optB88-vdW predicts that a neutral Hf vacancy (next to 12 Al, 1 Hf and 3 Sc) in ScHf3Al8 (P3m1) (36-atom cell, from the pure elements) (remark: doubtful: it includes the strain energy of another functional's geometry) has a defect formation energy of 2.10 eV.
PBEsol predicts that Va_Si^0 (4-fold site) in La2Ni4GaSi3 (P-4m2, tetragonal) (30-atom supercell, referenced to the pure elements) has a defect formation energy of 2.86 eV.
PBEsol predicts that Rh_Si^0 (5-fold site) in MgLa2Rh4Si3 (P-4m2, tetragonal) (30-atom supercell, referenced to the pure elements) has a defect formation energy of 2.28 eV.
PET-MAD-S 1.6 (machine-learned potential) predicts that Va_C^0 (next to 6 Ti) in Ti3VC2P2 (P3m1, trigonal) (32-atom supercell, referenced to the pure elements) has a defect formation energy of 2.82 eV.
PBEsol gives Va_O^0 (site 2 of 2) in MgZnO2 (Pmc21, orthorhombic) (32-atom supercell, referenced to the pure elements) a defect formation energy of 4.84 eV.
LDA predicts that a neutral Sb vacancy in CuSnSb2 (I-42d) (32-atom cell, from the pure elements) (remark: doubtful: it includes the strain energy of another functional's geometry) has a defect formation energy of 2.47 eV.
PBEsol predicts that Va_Si^0 in Pt4GaSi (P4/mmm, tetragonal) (24-atom supercell, referenced to the pure elements) has a defect formation energy of 3.84 eV.
r2SCAN+D3(BJ) gives Ga_Sb^0 (next to 4 In) in In3GaPSb3 (P1, triclinic) (32-atom supercell, referenced to the pure elements) a defect formation energy of 1.55 eV.
r2SCAN predicts that Va_Ta^0 in Fr2TlTaO4 (Imm2, orthorhombic) (32-atom supercell, referenced to the pure elements) has a defect formation energy of 16.48 eV.
r2SCAN predicts that H_i^0 in rutile-type ZrO2 (oxygen-rich, 24 atoms/cell) has a defect formation energy of 2.14 eV.
r2SCAN gives Hf_Ti^0 in Hf2TiC3 (P-3m1, trigonal) (48-atom supercell, referenced to the pure elements) a defect formation energy of -0.26 eV.
r2SCAN+D4 gives Va_Cs^0 (8-fold site) in Cs3CdCl5 (I4/mcm, tetragonal) (36-atom supercell, referenced to the pure elements) (remark: doubtful: it includes the strain energy of another functional's geometry) a defect formation energy of 5.56 eV.